Calculated properties

two-atom system of uncharged S and Sn in free space, b = 0 trajectory on the lowest electronic state found, as a function of relative translational energy by scalar-relativistic MP2 (remark: not checked against measurements) => distance of closest approach at 1000 eV 0.572 Å, distance of closest approach at 3000 eV 0.3862 Å